First-principles data

ErCuGe (P63mc, no. 186); r²SCAN; modulus of rigidity: 64 GPa; elastic modulus: 158 GPa